Calculated properties

| Compound | Symmetry | Case | Theory | Remark | Isotropic ²⁵Mg hyperfine coupling a [MHz] | Axial ²⁵Mg hyperfine coupling b (A∥ = a + 2b) [MHz] |
|---|---|---|---|---|---|---|
| beta-Ga2O3 | C2/m | Mg on Ga's site next to Si on Ga's site, charge +1, spin 1/2, on the Ga site with 4 O at a mean 1.84 Å and the Ga site with 6 O at a mean 2.00 Å, about C1 symmetry, nucleus: Mg with 6 O at 2.00 to 2.14 Å, part of the defect, 2.14 Å from the atom with the most spin | PBEsol on HSE06 geometries | the isotropic part lacks core polarization | 1.50 | -0.15 |
| 4H-silicon carbide | - | defect pair of the F interstitial and a Mg substitutional on Si, 4H polytype, charge +1, spin 1, on the quasi-cubic site of Si, about Cs symmetry, nucleus: Mg with 1 F at 1.78 Å, 4 C at 2.03 to 2.23 Å and 3 Si at 2.55 to 2.58 Å, part of the defect, 2.12 Å from the atom with the most spin | HSE06 | the isotropic part lacks core polarization | 4.31 | 1.71 |
| theta-aluminium oxide | - | Mg substitutional on Al, charge +1, spin 1, on the Al site with 6 O at a mean 1.93 Å, about Cs symmetry, nucleus: Mg with 6 O at 1.94 to 2.12 Å, part of the defect, 2.11 Å from the atom with the most spin | PBEsol on HSE06 geometries | the isotropic part lacks core polarization | 1.32 | 0.05 |
| rock salt magnesia | - | defect pair of a Na substitutional on Mg and a N substitutional on O, charge 0, spin 1, about C2v symmetry, nucleus: Mg with 5 O at 1.99 to 2.09 Å and 1 N at 2.19 Å, 2.19 Å from the atom with the most spin | r2SCAN on HSE06 geometries | the isotropic part lacks core polarization | 0.67 | -0.92 |
| m-hafnium dioxide | - | defect pair of a Mg substitutional on Hf and a C substitutional on O, charge +1, spin 1/2, on the O site with 3 Hf at a mean 2.08 Å, about C1 symmetry, nucleus: Mg with 6 O at 1.97 to 2.46 Å and 1 C at 2.16 Å, part of the defect, 2.16 Å from the atom with the most spin | PBEsol on HSE06 geometries | the isotropic part lacks core polarization | -15.1 | -1.66 |
| monoclinic zirconium oxide | - | defect pair of a Mg substitutional on Zr and a C substitutional on O, charge +1, spin 1/2, on the O site with 3 Zr at a mean 2.09 Å, about C1 symmetry, nucleus: Mg with 4 O at 1.95 to 2.05 Å and 1 C at 2.10 Å, part of the defect, 2.1 Å from the atom with the most spin | r2SCAN on HSE06 geometries | this charge is never the stable one; the isotropic part lacks core polarization | -40.6 | -3.25 |
| 2H-aluminum nitride | - | defect pair of a missing Al atom and a Mg substitutional on Al, charge 0, spin 1, about Cs symmetry, nucleus: Mg with 4 N at 2.01 to 2.06 Å, part of the defect, 3.11 Å from the atom with the most spin | r2SCAN on HSE06 geometries | the ground state is unsure; may be spin-contaminated; the isotropic part lacks core polarization | -1.83 | 0.22 |
| hexagonal boron nitride | - | defect pair of N on the B site and a Mg substitutional on B, at the measured lattice, charge 0, spin 1/2, about C1 symmetry, nucleus: Mg with 4 N at 1.88 to 2.20 Å, part of the defect, 2.83 Å from the atom with the most spin | r2SCAN on HSE06 geometries | the isotropic part lacks core polarization | -2.48 | -0.46 |